Calculated properties

At the r2SCAN level, Sn4Au4Th3 in I-42m shows a G-modulus of 30 GPa and a Young's modulus of 79 GPa. According to r2SCAN+U, Cr7LaCa7SiO32 in I222 has a G-modulus of 30 GPa and a Young's modulus of 81 GPa. At the r2SCAN level, Y2LaSbN in Cmcm shows a G-modulus of 47.1 GPa and a Young's modulus of 118 GPa. At the r2SCAN level, Al2Mn3B in P4132 shows a G-modulus of 87 GPa and a Young's modulus of 195 GPa. At the r2SCAN level, Au2IrBa2 in Cmcm shows a G-modulus of 14 GPa and a Young's modulus of 39 GPa. According to r2SCAN, Ti9CsC6O6 in C2/m has a G-modulus of 50 GPa and a Young's modulus of 129 GPa. At the r2SCAN level, SnInPd4Mg2 in R-3m shows a G-modulus of 40 GPa and a Young's modulus of 108 GPa. At the r2SCAN level, IrCsO3 in P63/mmc shows a G-modulus of 16 GPa and a Young's modulus of 42 GPa.